DFT results

Formula, System, Theory, Remark, Result
amorphous SiO2 with 4.1 OH per 100 Å² of surface, "reaction O-H* + Ru(cymene)(chd) → O-Ru(chd)(cymene·H)* (Ru(cymene)(chd) = (1,3-cyclohexadiene)(p-cymene)ruthenium) at a full inhibitor layer of (dimethylamino)trimethylsilane (bound by SiMe3(NMe2) + H* → SiC3H9* + C2H7N; 2.8 per nm²), less one molecule per cell,, 1.45 nm² cell", rev-vdW-DF2//r²SCAN+rVV10, not checked against measurements; one patch of a glass that a learned potential made; the slab has a lower form, "transition-state energy (relative to the separated reactants) 1.60 eV; activation barrier (from the adsorbed state) 2.39 eV; shift of the transition-state energy by the inhibitor (inhibited less uninhibited surface, each at its best site) 1.34 eV; reaction energy (from the separated reactants to the adsorbed products) 0.53 eV"
pristine Cu(111), "reaction HfCp(NMe2)3 → Hf(C5H5)(NMe2)2* + NMe2* (HfCp(NMe2)3 = (cyclopentadienyl)tris(dimethylamido)hafnium) at a full inhibitor layer of diethyl sulfide (bound by Et2S → C4H9S* + ½ H2; 2.7 per nm²), less one molecule per cell,, 1.48 nm² cell", r²SCAN+rVV10, "not checked against measurements; an unconfirmed saddle; the inhibitors move aside, over an unknown barrier", "transition-state energy (relative to the separated reactants) 0.19 eV; activation barrier (from the adsorbed state) 1.18 eV; shift of the transition-state energy by the inhibitor (inhibited less uninhibited surface, each at its best site) 0.97 eV"
amorphous Al2O3 with 7.2 OH per 100 Å² of surface, "reaction [C4H10O3P]* + Mo(CO)6 → [C4H10O3P]Mo(CO)5* + CO at a full inhibitor layer of butylphosphonic acid (bound by BuPO3H2 + OH* → PC4H10O3* + H2O; 5.4 per nm²), 1.11 nm² cell", optB88-vdW//r²SCAN+rVV10, "not checked against measurements; a higher saddle may lie on the way; from a constrained structure, not a true saddle; one patch of a glass that a learned potential made; the constraint may raise the top; the reference layer relaxed to a lower form; the slab has a lower form", transition-state energy (relative to the separated reactants) 1.64 eV; activation barrier (from the adsorbed state) 2.28 eV
pristine Ru(0001), "reaction Hf(MeCp)2Me(OMe) → C14H19HfO* + H* (by C-H scission; Hf(MeCp)2Me(OMe) = methoxo(methyl)bis(methylcyclopentadienyl)hafnium) at a full inhibitor layer of ethanol (bound by EtOH → C2H5O* + ½ H2; 5.7 per nm²), 1.57 nm² cell", rev-vdW-DF2//r²SCAN+rVV10, not checked against measurements; an unconfirmed saddle, "transition-state energy (relative to the separated reactants) 1.30 eV; activation barrier (from the adsorbed state) 1.83 eV; shift of the transition-state energy by the inhibitor (inhibited less uninhibited surface, each at its best site) 3.03 eV"
amorphous Si3N4 surface with 4.3 NH2 nm⁻² and 4.3 NH nm⁻², "reaction Mo(CO)6 → Mo(CO)5* + CO at a full inhibitor layer of acetic acid (bound by AcOH + NH2* → C2H3O2* + NH3; 4.3 per nm²), 1.16 nm² cell", rev-vdW-DF2//r²SCAN+rVV10, not checked against measurements; its edge-sharing tetrahedra may be unusually reactive; one patch of a glass that a learned potential made; the slab has a lower form, "transition-state energy (relative to the separated reactants) 1.56 eV; activation barrier (from the adsorbed state) 2.07 eV; shift of the transition-state energy by the inhibitor (inhibited less uninhibited surface, each at its best site) 0.90 eV; reaction energy (from the separated reactants to the adsorbed products) 0.96 eV; reaction energy (from the separated reactants to the separated products) 1.09 eV"
pristine Mo(110), "reaction Ta(NMe2)5 → TaC8H24N4* + C2H6N* (Ta(NMe2)5 = pentakis(dimethylamido)tantalum), 1.12 nm² cell", RPBE//r²SCAN+rVV10, r2SCAN+rVV10 missed its lab check on barriers; the saddle may be that of another motion, transition-state energy (relative to the separated reactants) 1.98 eV
hydrogenated amorphous silicon carbonitride (SiCN:H) with 39% H (modelled as Si36N22C28H54), "reaction Si-H + CH3OH → Si-OCH3 + H2 of one molecule with one Si-H bond, at one 1.5 Å bond picked for a low transition state, with the attacked Si bonded to 2 H, 1 N and 1 C, and the leaving H to 1 Si", PBE0-D3(BJ) on r²SCAN+rVV10 geometries, "barely checked against measurements; the glass is a bond-switching model; probably about 0.2 eV too low, to judge by coupled cluster on molecules", transition-state energy (relative to the free gas and the empty glass) 0.97 eV; activation barrier (from the molecule's lowest state beside the bond) 1.54 eV
pristine W(110), "reaction [S]* + HfCp2Me2 → Me* + [S]Hf(C5H5)2Me* (HfCp2Me2 = bis(cyclopentadienyl)dimethylhafnium) at a full inhibitor layer of butanethiol (bound by BuSH → C4H9* + S* + ½ H2; 2.7 per nm²), 1.48 nm² cell", optB88-vdW//r²SCAN+rVV10, "not checked against measurements; from a constrained structure, not a true saddle", transition-state energy (relative to the separated reactants) 0.48 eV; activation barrier (from the adsorbed state) 1.44 eV
organosilicate glass (SiCOH) with one methyl group to each Si (modelled as Si22C22O33H66), "reaction Si-O + HCl → Si-Cl + H-O of one molecule with one Si-O bond, at one 1.64 Å bond picked for a low transition state, with the attacked Si bonded to O at 1.62, O at 1.64, O at 1.65 and C at 1.84 Å, and the leaving O to 2 Si at an angle of 127° to the bond", PBE0-D3(BJ) on r²SCAN+rVV10 geometries, "barely checked against measurements; the glass is a bond-switching model; probably about 0.2 eV too low, to judge by coupled cluster on molecules", transition-state energy (relative to the free gas and the empty glass) 0.81 eV; activation barrier (from the molecule's lowest state beside the bond) 1.30 eV
bare Co(0001), "reaction Ru(EtCp)2 → C14H17Ru* + H* (by C-H scission; Ru(EtCp)2 = bis(ethylcyclopentadienyl)ruthenium) at a full inhibitor layer of acetylacetone (enol) (bound by Hacac → C5H7O2* + ½ H2; 2.7 per nm²), 1.47 nm² cell", optB88-vdW//r²SCAN+rVV10, "not checked against measurements; the inhibitors move aside, over an unknown barrier", "transition-state energy (relative to the separated reactants) 1.83 eV; activation barrier (from the adsorbed state) 2.78 eV; shift of the transition-state energy by the inhibitor (inhibited less uninhibited surface, each at its best site) 2.28 eV; reaction energy (from the separated reactants to the adsorbed products) 0.43 eV"
amorphous HfO2 with 6.7 OH per nm², "reaction O-[C4H12NSi]* + HfCp(NMe2)3 → O-Hf(C5H5)(NMe2)2* + [C4H12NSi]NMe2 (HfCp(NMe2)3 = (cyclopentadienyl)tris(dimethylamido)hafnium) at a full inhibitor layer of bis(dimethylamino)dimethylsilane (bound by SiMe2(NMe2)2 + H* → SiC4H12N* + C2H7N; 1.7 per nm²), less one molecule per cell,, 1.19 nm² cell", rev-vdW-DF2//r²SCAN+rVV10, "not checked against measurements; from a constrained structure, not a true saddle; one patch of a glass that a learned potential made", transition-state energy (relative to the separated reactants) 0.77 eV; activation barrier (from the adsorbed state) 2.02 eV
bare TiN(100) surface, "reaction Ru(EtCp)(dmpd) → Ru(EtCp)* + dmpd* (Ru(EtCp)(dmpd) = (2,4-dimethylpentadienyl)(ethylcyclopentadienyl)ruthenium) at a full inhibitor layer of butanethiol (bound by BuSH → C4H9S* + ½ H2; 5.6 per nm²), 1.78 nm² cell", optB88-vdW//r²SCAN+rVV10, "not checked against measurements; a surface atom is drawn up, over an unknown barrier; its electronic state is in doubt; the inhibitors move aside, over an unknown barrier; the reference layer relaxed to a lower form; the top may be a constrained point on the way into the layer", "transition-state energy (relative to the separated reactants) 7.72 eV; shift of the transition-state energy by the inhibitor (inhibited less uninhibited surface, each at its best site) 7.73 eV"